First-principles data

Compound; Space group; System; Functional; Remark; Hole capture cross section by direct multiphonon emission at 300 K for the defect in charge state +1 [cm²]
monoclinic HfO2; P21/c; Tc on Hf's site, net spin 1 μB at charge +2 and 2 μB at charge +1; r²SCAN + one-dimensional multiphonon theory with HSE06 coupling; "the host also self-traps holes; such values missed their lab check badly, and real capture can be far faster"; 6.3e-19